Simulation summary

| Crystal | Case | Method | Remark | Result |
|---|---|---|---|---|
| amorphous InGaZnO<sub>4</sub> cooled from the melt at 270 K/ps | O atom (neighbours Ga at 1.79 Å (which has 4 O), Ga at 1.82 Å (4 O), In at 2.55 Å (4 O); 2.3 Å from the defect) at an O vacancy (charge 0; the missing O was bonded to 2 In and 1 Ga; nearest metals In at 1.0 Å, In at 2.2 Å, Ga at 2.9 Å, Ga at 3.4 Å and Zn at 3.7 Å) | LAK ΔSCF on r2SCAN geometries | not checked against measurements; a learned potential made the glass; the structure isn't a minimum in HSE06 | O 1s BE shift vs. mean O BE of the defect-free film -0.07 eV |
| low quartz (SiO<sub>2</sub>) | defect pair of a Ga-for-Si substitution and a P-for-Si substitution, charge 0, atom: O with 1 P at 1.49 Å and 1 Ga at 1.90 Å, 1.5 Å from the defect | r2SCAN ΔSCF | such values missed their lab check | O 1s binding energy shift with respect to the pristine bulk 0.29 eV; initial-state term of ΔE<sub>B</sub>(O 1s) (defective minus perfect crystal) 0.51 eV; final-state relaxation contribution to the O 1s BE shift from the perfect-lattice value -0.22 eV |